Within DFT (r2SCAN), an O atom (bonded to 1 In, 2 Ga and 2 Zn; 3.66 Å from the defect) at interstitial H (charge -1; as H on metal; nearest metals Zn at 1.7 Å, In at 1.8 Å, Ga at 2.9 Å, Zn at 3.0 Å and In at 3.2 Å) in amorphous InGaZnO₄ (a-InGaZnO₄) (remark: such values missed their lab check; a learned potential made the glass; usually not the lowest form at this charge; includes a lasting rearrangement of the glass) is found to have an electric quadrupole coupling constant C_Q of the O-17 nucleus of 1.99 MHz and an electric field gradient asymmetry parameter of 0.18.